Calculated properties

1. Ni₃TeO₆ in R3: r2SCAN+U total magnetic moment per atom 0.00 μB per atom
2. PbSrO₂ in C2/c: r²SCAN total magnetic moment per atom 0.00 μB per atom